Calculated properties

Q: What does r2SCAN give for SrNi4Sn2 (101) in I4/mcm (thickness t = 5.5 Å)?
A: The density of states within about 0.2 eV of the Fermi level is 0.781 states/eV per atom.

Q: What does MACE-MPA-0 (machine-learned potential) give for a substitutional cesium impurity at the rubidium site (Cs_Rb) in Rb2Ag2ZrSe2Te2 in C2 (1-in-8 replacement)?
A: The substitution energy is -0.13 eV.

Q: What does r2SCAN give for yttrium monoaluminate (110) in Pmc21 (thickness t = 11.8 Å)?
A: The electron affinity is 1.97 eV.

Q: What does LDA give for the (10-10) surface of YScIr in P-62m (18.3 Å film) (remark: doubtful: it includes the strain energy of another functional's geometry)?
A: The surface energy is 1.35 J/m².